Computed values

- reactant complex of the gas-phase protolysis Pt(MeCp)(CH3)2Cl + HCl → Pt(MeCp)(CH3)Cl2 + CH4, singlet: PW6B95-D3(BJ)//ωB97X-D3(BJ) (remark: not checked against measurements; a run didn't converge) ΔH_298 with respect to the isolated reactants -34.2 kJ/mol